Simulation summary

We ran DFT-PBEsol on ZnGaAlSe4 [I-4] (at 0.5 GPa) and found that its lowest optical phonon at the zone centre (negative if imaginary) is 78.61 cm⁻¹, its mean electronic relative permittivity is 7.305, its long-wavelength refractive index (mean over directions) is 2.703 and its birefringence (extraordinary less ordinary index) is 0.022.
We ran DFT-PBE on ordered GeZr0.5Ti0.5O3 [No. 160] (+1.2% uniaxial strain along [0001]) and found that its calculated smallest direct gap is 2.565 eV.